{"formula": "Al2V3C", "sg": "P4_132", "xc": "DFT (r2SCAN)", "elastic constant (C11) [GPa]": 352, "elastic constant (C12) [GPa]": 124, "elastic constant (C44) [GPa]": 143}
{"formula": "Ga3Sr3N5", "sg": "P-1", "xc": "DFT (r2SCAN)", "elastic constant (C11) [GPa]": 180, "elastic constant (C12) [GPa]": 75.1, "elastic constant (C13) [GPa]": 55.0, "elastic constant (C22) [GPa]": 166, "elastic constant (C23) [GPa]": 82.7, "elastic constant (C33) [GPa]": 169}
{"formula": "BiF5", "sg": "C2/c", "xc": "r2SCAN+rVV10", "elastic constant (C11) [GPa]": 41.9, "elastic constant (C12) [GPa]": 8.1, "elastic constant (C13) [GPa]": 19.6, "elastic constant (C22) [GPa]": 32.5, "elastic constant (C23) [GPa]": 7.1, "elastic constant (C33) [GPa]": 82.2}
{"formula": "InZnMg2", "sg": "P4/mmm", "xc": "DFT (r2SCAN)", "elastic constant (C11) [GPa]": 87.1, "elastic constant (C12) [GPa]": 27.7, "elastic constant (C13) [GPa]": 37.6, "elastic constant (C33) [GPa]": 84.3, "elastic constant (C44) [GPa]": 19.9, "elastic constant (C66) [GPa]": 22.9}